Simulation summary

crystal & symmetry & theory & result \\
\hline
C8H12O8Si & P-42_1c, no. 114 & r2SCAN+rVV10 & zz component of the Si electric-field-gradient tensor in its principal axis system 0.78 ×10²¹ V/m²; η of the EFG at Si 0.00 \\
pyrite-type rhodium diselenide & - & r2SCAN & zz component of the Rh electric-field-gradient tensor in its principal axis system -2.44 ×10²¹ V/m²; η of the EFG at Rh 0.00; zz component of the Se electric-field-gradient tensor in its principal axis system 19.7 ×10²¹ V/m²; η of the EFG at Se 0.00 \\
Ac(HSO4)3 & P63 & r2SCAN & zz component of the Ac electric-field-gradient tensor in its principal axis system 5.08 ×10²¹ V/m²; η of the EFG at Ac 0.00; zz component of the H electric-field-gradient tensor in its principal axis system 3.46 ×10²¹ V/m²; η of the EFG at H 0.14; unsigned quadrupole coupling constant (QCC) of H 0.239 MHz; highest H NQR frequency 0.188 MHz \\
Fe6HfP4 & P-6m2, no. 187 & r2SCAN & zz component of the Hf electric-field-gradient tensor in its principal axis system -8.84 ×10²¹ V/m²; η of the EFG at Hf 0.00; unsigned quadrupole coupling constant (QCC) of Hf 720 MHz; highest Hf NQR frequency 154 MHz \\
aluminium vanadate & I-4, no. 82 & r2SCAN & zz component of the Al electric-field-gradient tensor in its principal axis system 0.00 ×10²¹ V/m²; zz component of the V electric-field-gradient tensor in its principal axis system -0.128 ×10²¹ V/m²; η of the EFG at V 0.00; unsigned quadrupole coupling constant (QCC) of V 0.161 MHz; highest V NQR frequency 0.035 MHz; zz component of the O electric-field-gradient tensor in its principal axis system 4.22 ×10²¹ V/m² \\
Mn8MgSi10O30 & P1, no. 1 & r2SCAN+U & zz component of the Mg electric-field-gradient tensor in its principal axis system -2.46 ×10²¹ V/m²; η of the EFG at Mg 0.27; unsigned quadrupole coupling constant (QCC) of Mg 11.8 MHz; highest Mg NQR frequency 3.50 MHz \\
Ga2CaSrSi2 & P6_3/mmc, no. 194 & r2SCAN & zz component of the Si electric-field-gradient tensor in its principal axis system -1.39 ×10²¹ V/m²; η of the EFG at Si 0.00 \\
MnAgNaBr4 & Imma, no. 74 & r2SCAN+U+rVV10 & zz component of the Na electric-field-gradient tensor in its principal axis system 0.24 ×10²¹ V/m²; η of the EFG at Na 0.37; unsigned quadrupole coupling constant (QCC) of Na 0.609 MHz; highest Na NQR frequency 0.311 MHz; zz component of the Ag electric-field-gradient tensor in its principal axis system 2.15 ×10²¹ V/m²; η of the EFG at Ag 0.34 \\
In2AuPt2 & Immm, no. 71 & r2SCAN & zz component of the In electric-field-gradient tensor in its principal axis system 4.88 ×10²¹ V/m²; η of the EFG at In 0.65; unsigned quadrupole coupling constant (QCC) of In 91.0 MHz; highest In NQR frequency 14.6 MHz \\
RbOH & P21/m & r2SCAN & zz component of the Rb electric-field-gradient tensor in its principal axis system 3.25 ×10²¹ V/m²; η of the EFG at Rb 0.20; unsigned quadrupole coupling constant (QCC) of Rb 10.5 MHz; highest Rb NQR frequency 5.29 MHz; zz component of the O electric-field-gradient tensor in its principal axis system 14.7 ×10²¹ V/m²; η of the EFG at O 0.01 \\
Ag3ZrBr2Cl6 & C2/m & r2SCAN+rVV10 & zz component of the Zr electric-field-gradient tensor in its principal axis system -2.39 ×10²¹ V/m²; η of the EFG at Zr 0.94; unsigned quadrupole coupling constant (QCC) of Zr 10.2 MHz; highest Zr NQR frequency 2.72 MHz; zz component of the Br electric-field-gradient tensor in its principal axis system -29.3 ×10²¹ V/m²; η of the EFG at Br 0.87 \\
Gd3Mg3TlIn2 & P-62m & r2SCAN & zz component of the Gd electric-field-gradient tensor in its principal axis system 12.2 ×10²¹ V/m²; η of the EFG at Gd 0.96; unsigned quadrupole coupling constant (QCC) of Gd 376 MHz; highest Gd NQR frequency 215 MHz; zz component of the Mg electric-field-gradient tensor in its principal axis system -0.37 ×10²¹ V/m²; η of the EFG at Mg 0.87 \\
La4CuN2 & Cmcm & r2SCAN & zz component of the Cu electric-field-gradient tensor in its principal axis system 5.81 ×10²¹ V/m²; η of the EFG at Cu 0.80; unsigned quadrupole coupling constant (QCC) of Cu 30.9 MHz; highest Cu NQR frequency 17.0 MHz; zz component of the N electric-field-gradient tensor in its principal axis system 1.17 ×10²¹ V/m²; η of the EFG at N 0.22 \\
ScY7O12 & C2/c, no. 15 & r2SCAN & zz component of the Sc electric-field-gradient tensor in its principal axis system 4.13 ×10²¹ V/m²; η of the EFG at Sc 0.24; unsigned quadrupole coupling constant (QCC) of Sc 22.0 MHz; highest Sc NQR frequency 4.68 MHz \\
Sn4Pt3RhCa2 & P-4m2, no. 115 & r2SCAN & zz component of the Ca electric-field-gradient tensor in its principal axis system 0.91 ×10²¹ V/m²; η of the EFG at Ca 0.13; unsigned quadrupole coupling constant (QCC) of Ca 0.897 MHz; highest Ca NQR frequency 0.192 MHz \\
Ag6InO11N & Fmm2, no. 42 & r2SCAN & zz component of the In electric-field-gradient tensor in its principal axis system -0.39 ×10²¹ V/m²; η of the EFG at In 0.22; unsigned quadrupole coupling constant (QCC) of In 7.29 MHz; highest In NQR frequency 1.21 MHz; zz component of the N electric-field-gradient tensor in its principal axis system -1.04 ×10²¹ V/m²; η of the EFG at N 0.15 \\
Sn2Ag2Mg2Sr & R-3m, no. 166 & r2SCAN & zz component of the Sr electric-field-gradient tensor in its principal axis system 0.18 ×10²¹ V/m²; η of the EFG at Sr 0.00; unsigned quadrupole coupling constant (QCC) of Sr 1.36 MHz; highest Sr NQR frequency 0.227 MHz; zz component of the Mg electric-field-gradient tensor in its principal axis system 0.36 ×10²¹ V/m²; η of the EFG at Mg 0.00 \\
FeBa2As2 & Ibam, no. 72 & r2SCAN+rVV10 & zz component of the Ba electric-field-gradient tensor in its principal axis system -4.70 ×10²¹ V/m²; η of the EFG at Ba 0.00; unsigned quadrupole coupling constant (QCC) of Ba 26.8 MHz; highest Ba NQR frequency 13.4 MHz; zz component of the Fe electric-field-gradient tensor in its principal axis system 1.30 ×10²¹ V/m²; η of the EFG at Fe 0.23 \\
Ac2O2S & P-3m1, no. 164 & r2SCAN & zz component of the Ac electric-field-gradient tensor in its principal axis system -0.60 ×10²¹ V/m²; η of the EFG at Ac 0.00; zz component of the O electric-field-gradient tensor in its principal axis system -0.96 ×10²¹ V/m²; η of the EFG at O 0.00; unsigned quadrupole coupling constant (QCC) of O 0.591 MHz; highest O NQR frequency 0.177 MHz \\
WLi3F7 & R3m, no. 160 & r2SCAN+U & zz component of the Li electric-field-gradient tensor in its principal axis system -0.179 ×10²¹ V/m²; η of the EFG at Li 0.02; unsigned quadrupole coupling constant (QCC) of Li 0.173 MHz; highest Li NQR frequency 0.086 MHz; zz component of the W electric-field-gradient tensor in its principal axis system 18.4 ×10²¹ V/m²; η of the EFG at W 0.00 \\
Co2Ba2As2N & P-1, no. 2 & r2SCAN & zz component of the Ba electric-field-gradient tensor in its principal axis system 3.60 ×10²¹ V/m²; η of the EFG at Ba 0.93; unsigned quadrupole coupling constant (QCC) of Ba 20.5 MHz; highest Ba NQR frequency 11.7 MHz; zz component of the Co electric-field-gradient tensor in its principal axis system 4.58 ×10²¹ V/m²; η of the EFG at Co 0.29 \\
Sn2Ir3La & P6/mmm, no. 191 & r2SCAN & zz component of the La electric-field-gradient tensor in its principal axis system 4.39 ×10²¹ V/m²; η of the EFG at La 0.00; unsigned quadrupole coupling constant (QCC) of La 21.9 MHz; highest La NQR frequency 4.68 MHz; zz component of the Sn electric-field-gradient tensor in its principal axis system -14.6 ×10²¹ V/m²; η of the EFG at Sn 0.00 \\
Ag2RbF4 & C2/c, no. 15 & r2SCAN & zz component of the Rb electric-field-gradient tensor in its principal axis system 4.01 ×10²¹ V/m²; η of the EFG at Rb 0.59; unsigned quadrupole coupling constant (QCC) of Rb 12.9 MHz; highest Rb NQR frequency 6.84 MHz \\
SrRhSi2 & P21/m & r2SCAN & zz component of the Sr electric-field-gradient tensor in its principal axis system 0.64 ×10²¹ V/m²; η of the EFG at Sr 0.18; unsigned quadrupole coupling constant (QCC) of Sr 4.74 MHz; highest Sr NQR frequency 0.789 MHz; zz component of the Rh electric-field-gradient tensor in its principal axis system -5.90 ×10²¹ V/m²; η of the EFG at Rh 0.17 \\
Pt2PdZnO6 & Cmmm, no. 65 & r2SCAN & zz component of the Zn electric-field-gradient tensor in its principal axis system 5.70 ×10²¹ V/m²; η of the EFG at Zn 0.46; unsigned quadrupole coupling constant (QCC) of Zn 16.8 MHz; highest Zn NQR frequency 4.86 MHz \\
TaLiRb2Se4 & Fddd, no. 70 & r2SCAN+rVV10 & zz component of the Rb electric-field-gradient tensor in its principal axis system 3.20 ×10²¹ V/m²; η of the EFG at Rb 0.78; unsigned quadrupole coupling constant (QCC) of Rb 10.3 MHz; highest Rb NQR frequency 5.67 MHz; zz component of the Li electric-field-gradient tensor in its principal axis system -0.044 ×10²¹ V/m²; η of the EFG at Li 0.53 \\
Pt2NiRb2S4 & Fmmm, no. 69 & r2SCAN+rVV10 & zz component of the Rb electric-field-gradient tensor in its principal axis system -3.67 ×10²¹ V/m²; η of the EFG at Rb 0.71; unsigned quadrupole coupling constant (QCC) of Rb 11.8 MHz; highest Rb NQR frequency 6.41 MHz; zz component of the Ni electric-field-gradient tensor in its principal axis system -13.1 ×10²¹ V/m²; η of the EFG at Ni 0.29 \\
VTaTl6S8 & P-43m, no. 215 & r2SCAN+rVV10 & zz component of the Ta electric-field-gradient tensor in its principal axis system 0.00 ×10²¹ V/m²; zz component of the V electric-field-gradient tensor in its principal axis system 0.00 ×10²¹ V/m² \\
Ag5LaF8 & I-4m2, no. 119 & r2SCAN & zz component of the La electric-field-gradient tensor in its principal axis system -2.68 ×10²¹ V/m²; η of the EFG at La 0.00; unsigned quadrupole coupling constant (QCC) of La 13.3 MHz; highest La NQR frequency 2.86 MHz \\
BrF5 & Cmc21 & r2SCAN+rVV10 & zz component of the Br electric-field-gradient tensor in its principal axis system -26.6 ×10²¹ V/m²; η of the EFG at Br 0.10; unsigned quadrupole coupling constant (QCC) of Br 199 MHz; highest Br NQR frequency 99.6 MHz \\
MgInSn & I4mm & r2SCAN & zz component of the Mg electric-field-gradient tensor in its principal axis system 0.13 ×10²¹ V/m²; η of the EFG at Mg 0.00; unsigned quadrupole coupling constant (QCC) of Mg 0.636 MHz; highest Mg NQR frequency 0.191 MHz; zz component of the In electric-field-gradient tensor in its principal axis system -0.63 ×10²¹ V/m²; η of the EFG at In 0.00 \\
SnRh8 & I4/mmm, no. 139 & r2SCAN & zz component of the Sn electric-field-gradient tensor in its principal axis system 1.94 ×10²¹ V/m²; η of the EFG at Sn 0.00 \\